Calculated properties

formula	symmetry	theory	calculated bandgap [eV]
Ca3Au4Zn2In2	P-3m1	DFT (r2SCAN)	0.0
MgV4S8	R-3m	DFT (r2SCAN)	0.0
Rb2CaVF6	Fm-3m	hybrid DFT (HSE06)	3.5
TlMn2Cl5	Cmcm	hybrid DFT (HSE06)	4.9
PbFeCr2F8	P-1	hybrid DFT (HSE06)	2.9
SrMg3Sn2	C2/m	DFT (r2SCAN)	0.0
CaMn4P12	Im-3	hybrid DFT (HSE06)	0.0
PS2	P21	hybrid DFT (HSE06)	2.4